Simulation summary

4H-ZnS, +1.5% (0001) biaxial strain by PBEsol -> average electron effective mass 0.17 m0 [experiment: unstrained ZnS (hexagonal (C6v)): electron mass = 0.28 m_e (single crystal)]